Computed values

## Mo2W5C7 (Cm, No. 8), +2.4% axial strain in the [001] direction
DFT (r2SCAN) results
volume per atom: 10.5 Å³/atom